HSE06+D3(BJ) run on 1T-niobium disulfide in P-3m1, #164 finished: electronic density of states near the Fermi level (within about 0.4 eV) = 0.400 states/eV per atom
HSE06 run on rhombohedral Hg7S5SeTe in R3m, #160 (remark: doubtful) finished: electronic density of states near the Fermi level (within about 0.4 eV) = 0.262 states/eV per atom
optPBE-vdW run on monoclinic lutetium tin oxide (LuSnO2) in C2/m, #12 finished: electronic density of states near the Fermi level (within about 0.4 eV) = 0.137 states/eV per atom
HSE06 run on Ti4Ga3Si5 in Cm finished: electronic density of states near the Fermi level (within about 0.4 eV) = 0.348 states/eV per atom
HSE12s run on triclinic ordered Nb4Mo0.5W0.5 in P-1, #2 finished: electronic density of states near the Fermi level (within about 0.4 eV) = 0.971 states/eV per atom, mixing energy relative to Nb4Mo and Nb4W in the I4/m structure = 0.983 meV/atom
BEEF-vdW run on orthorhombic FeCoNi4 intermetallic in Pmm2, #25 finished: electronic density of states near the Fermi level (within about 0.4 eV) = 1.122 states/eV per atom, near-EF spin polarization = -66.93 %, maximum local spin moment = 2.737 μB
r²SCAN+rVV10 run on trigonal Pd9CdIn2 intermetallic in P-3m1, #164 finished: electronic density of states near the Fermi level (within about 0.4 eV) = 0.775 states/eV per atom
HSE12 run on hexagonal barium gold arsenide (BaAuAs) in P-6m2, #187 finished: electronic density of states near the Fermi level (within about 0.4 eV) = 0.054 states/eV per atom
r2SCAN run on orthorhombic magnesium yttrium palladium silicide (MgYPdSi2) in F222, #22 finished: electronic density of states near the Fermi level (within about 0.4 eV) = 0.224 states/eV per atom, frequency of the highest optical mode at Γ in the computed cell = 479.2 cm^-1
r²SCAN+rVV10+SOC run on hexagonal Ti6HfSiC4 in P-6m2, #187, at the lattice parameters of Ti6AlSiC4 finished: electronic density of states near the Fermi level (within about 0.4 eV) = 0.402 states/eV per atom
HSE06 run on trigonal GeSi5C5Sn in P3m1, #156 finished: electronic density of states near the Fermi level (within about 0.4 eV) = 0.093 states/eV per atom
PBEsol run on orthorhombic scandium yttrium nitride (Sc2YN3) in Cmcm, #63, at the lattice parameters of Sc2InN3 finished: electronic density of states near the Fermi level (within about 0.4 eV) = 0.051 states/eV per atom